We ran PBEsol on cubic BiCu$_6$PS$_8$ (space group F-43m) and found that its mean atomic volume is 18.5 A^3/atom. We ran PET-OMat-S (machine-learned potential) on orthorhombic Ga$_2$Ir$_3$La$_3$ (space group Cmcm) and found that its mean atomic volume is 22.6 A^3/atom.